According to WC, Co2AuZn (C2/m) has a magnetic moment of 0.72 μB per atom.